CuGaO₂ (copper gallium oxide) (P3m1), at a pressure of 4 GPa
functional: r2SCAN+D4
total magnetic moment per atom: 0.05 μ_B/atom